Calculated properties

When HgBr₂ (#12) is calculated with r2SCAN+D4, the net magnetization is 0.00 μB/atom.
We ran r²SCAN on Cu3SbS3 (R-3) and found that its net magnetization is 0.00 μB/atom.
When PbFCl-type BaHCl is calculated with GGA-PBE, the net magnetization is 0.00 μB/atom.
We ran r²SCAN on ScSeF (#87) and found that its net magnetization is 0.00 μB/atom.
When Al₃ScN₄ (#6) is calculated with r²SCAN, the net magnetization is 0.00 μB/atom.
When PtTi (#141) is calculated with GGA-PBE, the net magnetization is 0.00 μB/atom.
When Fe3GeN (P-4m2) is calculated with r²SCAN (remark: the magnetic order is undecided), the net magnetization is 0.00 μB/atom.
We ran r²SCAN on DyRbO₂ (#166) (remark: 4f moments left out) and found that its net magnetization is 0.00 μB/atom.
We ran r²SCAN on Nd₃HO₄ (#51) (remark: 4f moments left out) and found that its net magnetization is 0.00 μB/atom.
When infinite-layer NiLaO₂ is calculated with r²SCAN, the net magnetization is 0.00 μB/atom.
When Ba2MgTeO6 (Fm-3m) is calculated with r2SCANh, the net magnetization is 0.00 μB/atom.
We ran r²SCAN on GaIr₅Sc₂B₂ (#127) and found that its net magnetization is 0.00 μB/atom.
We ran r²SCAN on Ni₂Co₁₅Lu₂ (#166) and found that its net magnetization is 1.39 μB/atom.
We ran r2SCAN+rVV10 on HoOCl (#129) (remark: 4f moments left out) and found that its net magnetization is 0.00 μB/atom.
When Pt₈WMg (#83) is calculated with GGA-PBE, the net magnetization is 0.00 μB/atom.
We ran HSE on TaTiYO₆ (#163) and found that its net magnetization is 0.00 μB/atom.
We ran GGA-PBE on MnP-type PdSi (Pnma) and found that its net magnetization is 0.00 μB/atom.
When BaGeTeO₆ (#188) is calculated with r2SCAN+rVV10, the net magnetization is 0.00 μB/atom.
We ran r2SCAN+rVV10 on CBr₄ (#121) and found that its net magnetization is 0.00 μB/atom.
We ran r2SCANh on CsXeF₃ (#194) and found that its net magnetization is 0.00 μB/atom.
We ran r²SCAN on SnZnThO (#129) and found that its net magnetization is 0.00 μB/atom.
We ran GGA-PBE on La₂Sb₃ (#220) and found that its net magnetization is 0.00 μB/atom.
We ran HSE on BiRbF₆ (#148) and found that its net magnetization is 0.00 μB/atom.
When Mn₃Rb₂Te₄ (#72) is calculated with r2SCAN+rVV10, the net magnetization is 0.00 μB/atom.